Simulation summary

N₃O₉Tb (P2₁/c)
functional: r²SCAN+rVV10 shifted to the HSE06 gap
refractive index n along [010] at λ = 589 nm: 1.67
n(589 nm) at 35° from the a axis: 1.69
refractive index at 38° from [001] at a wavelength of 589 nm: 1.80

Cl₉Cs₃NpTl₂ (P-3m1)
functional: r²SCAN+rVV10 shifted to the HSE06 gap
refractive index at 589 nm (E ⊥ c): 1.83
index of refraction along c at a wavelength of 589 nm: 1.97

Cl₃CsV (P6₃/mmc)
functional: r²SCAN+U+rVV10 shifted to the HSE06 gap
refractive index at 589 nm (E ⊥ c): 1.77
index of refraction along c at a wavelength of 589 nm: 1.83

K₃NaS₈U₃ (R-3m)
functional: r²SCAN+rVV10 shifted to the HSE06 gap
refractive index at 589 nm (E ⊥ c): 2.81
index of refraction along c at a wavelength of 589 nm: 2.05

KWCl6 (C2/c)
functional: r²SCAN+U+rVV10 shifted to the HSE06 gap
refractive index at 13° from [001] at a wavelength of 589 nm: 2.21
refractive index n along [010] at λ = 589 nm: 2.28
n(589 nm) at 19° from the a axis: 2.47

Cl₄V (P-1)
functional: r²SCAN+U+rVV10 shifted to the HSE06 gap
refractive index at 30° from [001] at a wavelength of 589 nm: 1.99
refractive index at 589 nm in a direction 37° from the b axis: 2.02
n(589 nm) at 41° from the a axis: 2.08

MgPtO3 (Cmcm)
functional: r²SCAN shifted to the HSE06 gap
refractive index n along [100] at λ = 589 nm: 2.62
refractive index n along [010] at λ = 589 nm: 2.52
index of refraction along c at a wavelength of 589 nm: 2.43

O₅SiTiZn (Cc)
functional: r²SCAN shifted to the HSE06 gap
n(589 nm) at 43° from the a axis: 1.92
refractive index n along [010] at λ = 589 nm: 1.93
refractive index at 17° from [001] at a wavelength of 589 nm: 1.99

C4H14MoN2S4 (P-1)
functional: r²SCAN+rVV10 shifted to the HSE06 gap
refractive index at 589 nm nearly normal to the ac plane: 2.20
refractive index at 21° from [001] at a wavelength of 589 nm: 2.28
n(589 nm) at 13° from the a axis: 2.29

Li₃S₆TiY₂ (C2/m)
functional: r²SCAN shifted to the HSE06 gap
refractive index approximately perpendicular to (001) at a wavelength of 589 nm: 2.34
refractive index n along [010] at λ = 589 nm: 2.49
n(589 nm) at 9° from the a axis: 2.56

Ba₅Ni₄O₂₁Y₈ (I4/m)
functional: r²SCAN+U shifted to the HSE06 gap
refractive index at 589 nm (E ⊥ c): 2.04
index of refraction along c at a wavelength of 589 nm: 2.02

Au₂CsRbSe₂ (Amm2)
functional: r²SCAN+rVV10 shifted to the HSE06 gap
refractive index n along [100] at λ = 589 nm: 2.52
refractive index n along [010] at λ = 589 nm: 2.06
index of refraction along c at a wavelength of 589 nm: 2.41

KLuS₂ (R-3m)
functional: r²SCAN shifted to the HSE06 gap
refractive index at 589 nm (E ⊥ c): 2.28
index of refraction along c at a wavelength of 589 nm: 2.16

Cm₂PoS₂ (P-3m1)
functional: r²SCAN+rVV10 shifted to the HSE06 gap
refractive index at 589 nm (E ⊥ c): 3.04
index of refraction along c at a wavelength of 589 nm: 3.03

Cl₆CuLi₂Pd (P1)
functional: r²SCAN shifted to the HSE06 gap
refractive index at 589 nm in a direction 36° from the b axis: 2.20
refractive index at 589 nm in a direction 54° from the b axis: 2.53
refractive index at 31° from [001] at a wavelength of 589 nm: 3.17

F₇MnSc (P2₁)
functional: r²SCAN+U shifted to the HSE06 gap
refractive index n along [100] at λ = 589 nm: 1.64
refractive index n along [010] at λ = 589 nm: 1.67
index of refraction at 589 nm for light polarized perpendicular to the ab-plane: 1.72

CuF₈Li₂Ru (Cmmm)
functional: r²SCAN shifted to the HSE06 gap
refractive index n along [100] at λ = 589 nm: 1.70
refractive index n along [010] at λ = 589 nm: 1.58
index of refraction along c at a wavelength of 589 nm: 1.80

AgBr₄Pd (C2/c)
functional: r²SCAN+rVV10 shifted to the HSE06 gap
refractive index at 15° from [001] at a wavelength of 589 nm: 1.77
n(589 nm) at 48° from the a axis: 2.72
refractive index n along [010] at λ = 589 nm: 3.02

CmPO4 (P21/c)
functional: r²SCAN shifted to the HSE06 gap
refractive index n along [010] at λ = 589 nm: 1.79
index of refraction at 589 nm for light polarized perpendicular to the ab-plane: 1.80
refractive index n along [100] at λ = 589 nm: 1.83

Br₂FrK (R-3m)
functional: r²SCAN+rVV10 shifted to the HSE06 gap
refractive index at 589 nm (E ⊥ c): 1.67
index of refraction along c at a wavelength of 589 nm: 1.68

CrMoNbO₆ (C2/c)
functional: r²SCAN+U shifted to the HSE06 gap
refractive index at 12° from [001] at a wavelength of 589 nm: 2.48
n(589 nm) at 13° from the a axis: 2.69
refractive index n along [010] at λ = 589 nm: 2.95

BaCuGdSe₃ (Cmcm)
functional: r²SCAN+rVV10 shifted to the HSE06 gap
refractive index n along [100] at λ = 589 nm: 2.84
refractive index n along [010] at λ = 589 nm: 2.74
index of refraction along c at a wavelength of 589 nm: 2.84

B₃BaCsO₆ (P321)
functional: r²SCAN shifted to the HSE06 gap
refractive index at 589 nm (E ⊥ c): 1.65
index of refraction along c at a wavelength of 589 nm: 1.58

Bi₂Na₃O₆Sc (C2/m)
functional: r²SCAN shifted to the HSE06 gap + SOC
index of refraction at 589 nm for light polarized perpendicular to the ab-plane: 2.23
refractive index n along [010] at λ = 589 nm: 2.47
refractive index n along [100] at λ = 589 nm: 2.47